{"formula": "Si(111):Br (1 Br per top Si)", "case": "etch step (*Si)3SiBr + HF(g) → (*Si)2SiBrF + *SiH (HF breaking the Si-Si back bond), A_cell = 1.15 nm²", "xc": "r2SCAN+rVV10", "remark": "other bonds change too", "ZPE correction to the activation energy from the adsorbed state [eV]": -0.11, "ZPE correction to ETS (referenced to the separated reactants) [eV]": -0.08}
{"formula": "surface reaction H2(ad) → 2 H(ad) on Mo(110) with coadsorbed acetylacetonate (acac) at 1.7 nm⁻²", "case": "1.75 nm² cell, acac: acetylacetonate", "xc": "r2SCAN+rVV10//rev-vdW-DF2", "remark": "not checked against measurements; the search may have missed a lower arrangement of the layer", "ΔrE for separately adsorbed species [eV]": -1.28}
{"formula": "amorphous oxide with a metal composition of In:Ga:Zn = 1:1:4", "case": "Ga atom (neighbours O at 1.83, 1.84 and 1.86 Å; H at 1.65 Å; nearest metal Zn at 3.08 Å; 1.65 Å from the defect) at an O vacancy holding one H (charge +1; as H on metal; the missing O was bonded to 1 Ga and 2 Zn; nearest metals Ga at 1.8 Å, Zn at 2.1 Å, Zn at 2.8 Å, Zn at 3.2 Å and Zn at 3.3 Å)", "xc": "HSE06 ΔSCF on r2SCAN geometries", "remark": "not checked against measurements; a learned potential made the glass; without the cell's charged background, about 0.2 eV higher per unit of positive charge", "EB(Ga 2p) − ⟨EB(Ga 2p, defect-free film)⟩ [eV]": 0.65}
{"formula": "amorphous oxide with a metal composition of In:Ga:Zn = 5:1:6", "case": "In atom (neighbours O at 2.10, 2.13, 2.17, 2.20 and 2.22 Å; nearest metal Zn at 2.99 Å; 2.16 Å from the defect) at an O vacancy with one H 2.7 Å away (charge 0; as H on metal; the missing O was bonded to 1 In and 3 Zn; the metals nearest to the vacant site are Zn at 1.9 Å, Zn at 2.0 Å, In at 2.2 Å, Zn at 2.2 Å and Zn at 3.1 Å)", "xc": "LAK on r2SCAN geometries", "remark": "not checked against measurements; a learned potential made the glass; it may ionize in a larger cell; the isotropic part lacks core polarization; this form is never the stable one in HSE06", "isotropic hyperfine interaction with the indium-115 nucleus [MHz]": 116, "¹¹⁵In hyperfine interaction along the principal axis of weakest coupling [MHz]": 110, "¹¹⁵In HFCC (intermediate-magnitude principal component) [MHz]": 111, "largest-magnitude principal value of the ¹¹⁵In hyperfine tensor [MHz]": 127}